PBEsol on HSE06 geometries predicts that a complex of a N-on-O substitution and a N-on-O substitution in anatase titanium(IV) oxide (charge +1, spin 1/2, about Cs symmetry, nucleus: Ti with 4 O at 1.84 to 1.93 Å and 2 N at 1.90 to 2.23 Å, 2.23 Å from the atom with the most spin) (remark: hardly checked against measurements for such a metal; this charge is never the stable one; much of the isotropic part may be the PAW potential's error; the orbital term is left out, and may be large) has an isotropic HFCC of titanium-47 of 2.55 MHz.

PBEsol on HSE06 geometries predicts that a complex of a Ti-on-Al substitution and an interstitial H atom in 2H-aluminium nitride (charge -1, spin 1/2, about Cs symmetry, nucleus: Ti with 1 H at 1.73 Å and 4 N at 1.99 to 2.13 Å, part of the defect and with the most spin) (remark: transition-metal guests' couplings missed their lab check; much of the isotropic part may be the PAW potential's error; the orbital term is left out, and may be large) has an isotropic HFCC of titanium-47 of 26.7 MHz.

PBEsol on HSE06 geometries predicts that a Hg-on-Ti substitution in tetragonal strontium titanium trioxide (charge -1, spin 1/2, about C1 symmetry, nucleus: Ti with 6 O at 1.86 to 2.03 Å, 3.95 Å from the atom with the most spin) (remark: this charge is never the stable one; some of the distortion may be the host's own) has an isotropic HFCC of titanium-47 of -6.98 MHz, a ⁴⁷Ti anisotropic hyperfine coupling b (A∥ = a + 2b) of -1.65 MHz, a quadrupole coupling constant eQV_zz/h for titanium-47 of -16.3 MHz and an atomic spin population (Voronoi partitioning) of 0.015 electrons.